Simulation summary

AgLaSb in P63/mmc, #194 | GGA-PBEsol | lowest optical phonon at the zone centre (negative if imaginary): 39.09 cm⁻¹ | resistivity from phonons at 300 K (in the basal plane): 120.6 μΩ cm | resistivity from phonons at 300 K (along c): 64.17 μΩ cm | electron-phonon coupling constant λ: 0.630 | electrons' mean free path at 300 K: 2.300 nm
Cu3Sn4 in C2/m, #12, [100]–[010] shear strain: +1.12% | r²SCAN | lowest optical phonon at the zone centre (negative if imaginary): 67.20 cm⁻¹
I3Sn in C2/m, #12 | LDA | lowest optical phonon at the zone centre (negative if imaginary): 16.27 cm⁻¹
molybdenum diarsenide in C2/m, #12, uniaxial [001] strain of +3% | r²SCAN | lowest optical phonon at the zone centre (negative if imaginary): 134.5 cm⁻¹
Ga2InTe2 in R3m, #160 | PET-OMat-S (machine-learned potential) | lowest optical phonon at the zone centre (negative if imaginary): 51.99 cm⁻¹
Au2S4SiZn in I-4, #82 | MACE-MPA-0 (machine-learned potential) | lowest optical phonon at the zone centre (negative if imaginary): -29.49 cm⁻¹
ordered Pd4Te0.5S0.5 in P-4, #81 | r²SCAN | lowest optical phonon at the zone centre (negative if imaginary): 61.13 cm⁻¹
CdNiSi2Y in I-4m2, #119 | r²SCAN | lowest optical phonon at the zone centre (negative if imaginary): 103.5 cm⁻¹